| formula | theory | remark | interfacial energy of the grain boundary [J/m^2] | areal excess volume [Å] |
|---|---|---|---|---|
| (121) twin boundary of NiSi with the MnP structure | r2SCAN | not checked against measurements | 1.051 | 0.01 |